| Compound | Symmetry | System | Theory | avg. NN distance rNN [angstrom] | Vertical distance between the film's topmost and bottommost nuclei [angstrom] | Shortest interatomic distance [angstrom] |
|---|---|---|---|---|---|---|
| orthorhombic PtPdGeSi | Pmc2_1 | (010) facet, 12.2 Å film | DFT-PBEsol | 2.438 | 10.88 | 2.362 |
| LiBC5 | Amm2 | (010) surface, 7.6 Å film | DFT-PBE | 1.499 | 6.448 | 1.252 |